Calculated properties

compound, symmetry, system, theory, remark, result
intermetallic Mg6Sn5Bi, "C2/m, no. 12", "Zn_Sn (site 3 of 3), 1-in-10 replacement", HSE12, -, density of states within about 0.4 eV of the Fermi level 0.318 states/eV per atom
ZrTa2SiC4, P3m1, -, AM05, -, density of states within about 0.4 eV of the Fermi level 0.451 states/eV per atom
PtAuMgAg, P2/m, -, PBEsol, doubtful, density of states within about 0.4 eV of the Fermi level 0.359 states/eV per atom
ytterbium rhodium silicide YbRh2Si2, "I4/mmm, no. 139", "Cu_Rh, 1-in-10 replacement", r2SCAN+rVV10, doubtful, density of states within about 0.4 eV of the Fermi level 2.176 states/eV per atom
intermetallic HfPd14Ag, "P4/mmm, no. 123", "neutral v_Pd (site 1 of 5), 32-atom supercell", optB86b-vdW, -, density of states within about 0.4 eV of the Fermi level 1.095 states/eV per atom
C2Ge3Si7, "Cm, no. 8", "neutral v_Ge (next to 4 Si), 36-atom supercell", LDA, -, density of states within about 0.4 eV of the Fermi level 0.121 states/eV per atom
L12 AlNi3, -, "Au_Ni, 1-in-24 replacement", r2SCAN+rVV10, -, density of states within about 0.4 eV of the Fermi level 0.598 states/eV per atom; spin polarisation near the Fermi level -51.44 %; net spin moment of the cell 6.623 μB; largest spin moment on one atom 0.405 μB
intermetallic Ni6Ga8Al, "R-3, no. 148", -, r2SCAN, -, density of states within about 0.4 eV of the Fermi level 0.270 states/eV per atom